We ran r2SCAN+rVV10 on orthorhombic InTiO(PO₄) [Pna2₁, No. 33] and found that its theoretical density is 4.19 g/cm^3, its energy relative to competing phases is 38 meV atom⁻¹ and its E_coh per atom is 5.72 eV atom⁻¹.

When hexagonal LiBaSb [P6₃/mmc, No. 194] is calculated with hybrid DFT (HSE06), the theoretical band gap Eg is 1.3 eV.

When Na2Pt2B [P4/mbm] is calculated with DFT (r2SCAN), the ratio of the two largest principal plasma energies (smaller/larger) is 1.

When CaHgCl4 [P4/nbm] is calculated with r2SCAN+rVV10, the net spin moment is 0.0 μB/atom.

When rhombohedral Ba₂Rh₃Pt [R-3m, No. 166] is calculated with DFT (r2SCAN) (remark: the magnetic order is undecided), the net spin moment is 0.1 μB/atom.

We ran GW (G₀W₀@r2SCAN) on perovskite-type RbNbO₃ [Amm2, No. 38] (start: r²SCAN) and found that its theoretical band gap Eg is 3.9 eV.

We ran DFT (r2SCAN) on cubic Ca₃AlN [Pm-3m, No. 221] and found that its ρ(300 K) for 8 nm × 8 nm wire from r2SCAN is 32.3 micro-ohm cm.

When tetragonal CaAu₂Ge₂ [P4/nmm, No. 129] is calculated with DFT-LDA, the net spin moment is 0.0 μB/atom.

When Sc2HfSe4 [Pm] is calculated with r2SCAN+rVV10 (remark: the magnetic order is undecided), the site magnetic moment (max.) is 0.06 μB, the magnetization is 0.01 T, the unsigned degree of spin polarisation at EF is 3 % and the energy by which FM order is favored over the best competing order is 1 meV per magnetic atom.

We ran DFT (r2SCAN) on orthorhombic RbCdZrF₇ [Cmcm, No. 63] and found that its net spin moment is 0.0 μB/atom.

When monoclinic MgCdZnP₂ [P2/m, No. 10] is calculated with DFT (r2SCAN), the εs is 46.

When ZnBe4S5 [I-4] is calculated with hybrid DFT (HSE06), the theoretical band gap Eg is 4.2 eV.

When cubic Tl₂PtCl₆ [Fm-3m, No. 225] (gap: HSE06, wavelength: 589, thickness: 500) is calculated with an independent-particle absorption spectrum (r2SCAN+rVV10, shifted to HSE06's gap), the theoretical absorption onset relative to the band gap is 0.87 eV, the polarization anisotropy of the absorption onset is 0.00 eV, the abs. coeff. (589 nm) is 0.00 per μm and the photovoltaic efficiency limit for an absorber thickness of 500 nm is 3.6 %.

When Lu5YNiCu3 [P4mm] is calculated with DFT (r2SCAN), the D(EF) is 0.704 per eV per atom.

When triclinic Hg₅Sn₂F₁₂ [P-1, No. 2] is calculated with r2SCAN+rVV10, the mean atomic volume is 17 Å^3/atom.

Experiment gives NaAlSi3O8 (high-temperature albite, P-1) a density of 2.62 g/cm³. We ran DFT (r2SCAN) on monoclinic NaAlSi₃O₈ [Pc, No. 7] and found that its theoretical density is 2.55 g/cm^3, its energy relative to competing phases is 0 meV atom⁻¹ and its E_coh per atom is 6.19 eV atom⁻¹.